r2SCAN meta-GGA gives a Ru interstitial (Ru_i) in orthorhombic Si2CN4 [Aea2] (remark: this charge state isn't settled) a Bader charge of the Ru atom (defect charge +2) of 0.99 e.